First-principles data

| Formula | Space group | System | Method | Remark | Result |
|---|---|---|---|---|---|
| Li2BiAsF12 | P-1 | uniaxial strain ∥ [001]: -1% | DFT (PBE) | - | average electron effective mass 2.01 mₑ |
| Sn2Si4C3Ge3 | P3m1 | biaxial ε∥ = +1.2%, (0001) plane | rev-vdW-DF2 | doubtful | average of the two in-plane principal stresses (tension taken as positive) 1.959 GPa |
| Mg3Zn2O5 | C2/m | - | DFT (PBEsol) | doubtful | hole conductivity effective mass (directional harmonic mean) 0.965 mₑ |
| PdNiTl | Pnma | - | DFT (PBE) | - | formation energy from the elements 0.08 eV per atom |
| Ba2SnO4 | I4/mmm | keeping the Ba2PbO4 lattice | DFT (PBE) | - | average nearest-neighbor distance 2.294 Å; mean distance between the tin site and the 6 closest atoms 2.157 Å |
| normal spinel Zn2SnO4 | - | - | DFT (PBE) | - | average volume per atom 12.0 Å³ per atom |
| Pt6FeNi7 | P4/mmm | - | PET-OMat-S (machine-learned potential) | - | single-crystal elastic constant C11 164.9 GPa; single-crystal elastic constant C12 241.4 GPa; single-crystal elastic constant C13 184.8 GPa; single-crystal elastic constant C33 296.2 GPa; single-crystal elastic constant C44 109.5 GPa |
| GeSb2Se4 | R3m | - | DFT (PBE) | doubtful: it includes the strain energy of another functional's geometry | formation energy from the elements -0.23 eV per atom |